Calculated properties

Sn2AuCu2Pd (I4mm, #107) by LDA → computed bandgap energy 0.0 eV
CuAg2Ge (P3m1, #156), under 5 GPa pressure by PW91 (remark: doubtful: the k-mesh, or the interpolation on it, may be too coarse) → N(E) within ~0.2 eV of E_F 0.326 states/eV per atom, average Fermi velocity 9.091 10⁵ m/s
Y2GeSiO7 (C2/m, #12), -3% strain applied along the [100] axis by PBEsol → computed bandgap energy 4.4 eV
Li2SiO3 (Cmc21) by SevenNet-l3i5 (machine-learned potential) → bulk modulus B 73 GPa
Zn4HgMgS6 (R3m, #160) by PET-OMat-S (machine-learned potential) → G_VRH 26.50 GPa, Hill-averaged Young's modulus 69.52 GPa, elastic stiffness coefficient c11 97.05 GPa, elastic stiffness coefficient c12 45.24 GPa, elastic stiffness coefficient c13 38.04 GPa, elastic stiffness coefficient c33 118.7 GPa
TaInCl8 (P2, #3) by PET-OMat-S+D3(BJ) (machine-learned potential) → G_VRH 5.26 GPa, Hill-averaged Young's modulus 13.24 GPa, Poisson's ratio (Hill) 0.257
ReWS2Se2 (P-6m2, #187), under 4 GPa pressure by PBE+D3(BJ) → relative change in volume ΔV/V_0 -6.311 %
NiCoFe2 (P4/mmm, #123) by PET-OMat-S (machine-learned potential) → formation energy from the elements 0.0 eV/atom
CoSc3BC3 (Cm, #8), -0.75% strain applied along the [100] axis by PET-OMat-S (machine-learned potential) → atomic volume 12 A^3/atom
ZnCd2MgS4 (P3m1, #156), -2.4% strain applied along the [11-20] axis by PBE (remark: doubtful: the cell isn't fully relaxed) → elastic strain energy 2.748 meV/atom, uniaxial stress σ (positive in tension) -1.365 GPa
Pt4GeV (P-6m2, #187), under biaxial strain of +1.2% in the (0001) plane by r²SCAN (remark: doubtful: the average over energy may be far from the value at the Fermi level itself, and can even change the other way) → N(E) within ~0.2 eV of E_F 0.800 states/eV per atom
GeSn5 (P3m1, #156) by PBEsol → cell parameter a 4.523 Å, c-axis length 11.11 Å, density 5.622 g/cm3, ⟨d_NN⟩ 2.738 Å, shortest center-to-vertex distance in the Ge coordination polyhedron 2.652 Å, maximum first-shell Ge–neighbour separation r_max 2.730 Å